Calculated properties

CaRu2BGe2 [#123] was studied in GGA-PBEsol, where its mean atomic volume equals 15.5 Å3/atom.